First-principles data

(010)-oriented Si$_{3}$GeSn$_{2}$ surface (space group No. 44), hydrogen-terminated film, 8.3 Å thick; HSE06@PBE; calculated band-gap energy 1.32 eV
(10-10)-oriented Ge$_{3}$Si surface (space group No. 186), hydrogen-terminated film, 13.7 Å thick; rev-vdW-DF2; electron affinity (EA) 3.42 eV
(100)-oriented magnesium metasilicate surface (space group No. 12), thickness t = 18.5 Å; DFT-LDA (remark: doubtful: it includes the strain energy of another functional's geometry); E$_{surf}$ 0.49 J m⁻²
BiSbTe$_{3}$ (space group No. 11), free-standing 2D crystal, 2L; PBE+D3(BJ); ionisation energy 4.79 eV
α-MoB2 (space group P6/mmm), (11-20) surface, 10.6 Å film; r2SCAN+rVV10; calculated band-gap energy 0.00 eV [experiment: bulk MoB2 (hexagonal, P6/mmm): band gap 0 eV (metallic, no gap)]
(010)-oriented Al$_{2}$GeSiO$_{7}$ surface (space group No. 8), thickness t = 11.8 Å; WC; calculated band-gap energy 2.98 eV
h-gallium(II) telluride, free-standing 2D crystal, number of layers: 1; PBE+D3(BJ); ionisation energy 5.33 eV [experiment: GaTe (C2/m): ionisation energy 4.95 eV]
NbTa, (010) thin film, approximately 14 Å thick, {110} in cubic notation, with vanadium replacing the outermost niobium; GGA-PBE; workfunction 4.58 eV
TiZrSr$_{2}$O$_{6}$ (space group No. 87); rigid-ion Morse (force field); cell volume per atom 13.1 A^3/atom
PdSeO3 (space group P21/m), sheet, 1 layer; optB88-vdW; hole eff. mass (directional harmonic avg.) 1.984 m_e
potassium phosphide (space group No. 194); r²SCAN; calculated minimum vertical band gap 0.632 eV
(010)-oriented CoYC$_{2}$ surface (space group No. 38), thickness t = 9.0 Å; PET-OMat-S (machine-learned potential); E$_{surf}$ 2.28 J m⁻²
VHfSi (space group No. 129); GGA-PBEsol; cell volume per atom 15.6 A^3/atom
(11-20)-oriented HgCdSeTe surface (space group No. 156), thickness t = 8.9 Å; HSEsol; calculated band-gap energy 1.71 eV
(110)-oriented zinc-blende aluminum arsenide surface, thickness t = 8.0 Å; vdW-DF; E$_{surf}$ 0.78 J m⁻²
ZrTiSi4 (space group F222); GGA-PBE; cell volume per atom 15.5 A^3/atom
SnTiSrBaO$_{6}$ (space group No. 82); rigid-ion Morse (force field) (remark: doubtful); Hill shear modulus 90.59 GPa; E$_{VRH}$ 228.6 GPa; frequency of the highest optical mode at Γ in the computed cell 832.7 cm⁻¹; VRH Poisson's ratio 0.262; polycrystalline longitudinal sound velocity 6.734 km s⁻¹; polycrystalline transverse sound velocity 3.826 km s⁻¹
WC-type tantalum monocarbide (space group No. 187); GGA-PBE; DOS within ~0.2 eV of E$_{F}$ 0.805 states/eV per atom; mean carrier speed at the Fermi energy 3.726 10⁵ m/s
(110)-oriented fcc palladium surface, thickness t = 8.2 Å; LDA (VWN) (remark: doubtful: the average over energy may be far from the value at the Fermi level itself, and can even change the other way); DOS within ~0.2 eV of E$_{F}$ 2.319 states/eV per atom
AlB3N2P2 (space group Cm), (010) surface, 7.6 Å film; MACE-MPA-0 (machine-learned potential); E$_{surf}$ 0.66 J m⁻²
(11-20)-oriented Si$_{3}$C surface (space group No. 156), thickness t = 5.1 Å; PBE+D3(BJ); DOS within ~0.2 eV of E$_{F}$ 0.500 states/eV per atom
(11-20)-oriented MoSnSrO$_{6}$ surface (space group No. 149), thickness t = 8.0 Å; GGA-PBE (remark: doubtful: it includes the strain energy of another functional's geometry); E$_{surf}$ 0.78 J m⁻²
MnMgGe, (001) thin film, thickness t ≈ 13 Å; r²SCAN (remark: doubtful); workfunction 3.55 eV
(10-10)-oriented wurtzite indium(III) nitride surface (space group No. 186), thickness t = 12.3 Å; GGA-PBE; electron affinity (EA) 4.88 eV [experiment: InN (P63mc): electron affinity 5.8 eV (approximate)]
β-gallium(II) selenide (space group No. 194), free-standing 2D crystal, 4L; HSE06@PBE; electron affinity (EA) 3.74 eV [experiment: GaSe (phase not stated): electron affinity 3.35 eV]
SnHf$_{3}$O$_{8}$ (space group No. 215); GGA-PBE; lattice constant a 5.126 angstrom
(100)-oriented MoWSi$_{4}$ surface (space group No. 65), thickness t = 9.1 Å; GGA-PBEsol (remark: doubtful: it includes the strain energy of another functional's geometry); E$_{surf}$ 2.50 J m⁻²
cubic Laves phase Fe$_{2}$Hf, $\mathrm{Hf_{Fe}}^{0}$ defect, periodic cell with 24 atoms; GGA-PBE; DOS within ~0.4 eV of E$_{F}$ 0.840 states/eV per atom; spin polarisation of the electronic states near the Fermi level -5.74 %; total magnetic moment per cell 22.17 μB; largest single-site spin moment (m$_{max}$) 1.865 μB
AlGa$_{2}$N$_{2}$P (space group No. 8), $\mathrm{Si_{Ga}}$ defect (site 2 of 4), sublattice concentration 1/8; DFT-LDA (remark: doubtful: it includes the strain energy of another functional's geometry); substitution energy 0.49 eV
Pb$_{2}$HfBa$_{3}$O$_{9}$ (space group No. 123), $\mathrm{Va_{Pb}}^{0}$ defect, periodic cell with 30 atoms; r²SCAN; mean outward NN displacement Δr around the defect 0.083 angstrom; maximum displacement of a host atom from its unrelaxed position 0.183 angstrom
V$_{6}$GeSi (space group No. 200); GGA-PBEsol; cell volume per atom 12.8 A^3/atom
(100)-oriented t-hafnia surface, thickness t = 3.5 Å; MS2; electron affinity (EA) 1.96 eV [experiment: HfO2 (phase not stated): electron affinity 2.5 eV]